neutral complex [Mg(HPO4)(H2O)5] in water, octahedral, singlet, ligand bound by 1 phosphoryl O, protonated at phosphoryl O; ligand, in any protonation state: phosphate by B3LYP-D4/C-PCM with no outer waters => bond length from Mg to the ligand's phosphoryl O 2.012 Å, shortest Mg–O_w bond distance 2.099 Å, longest Mg–O(aqua) distance 2.123 Å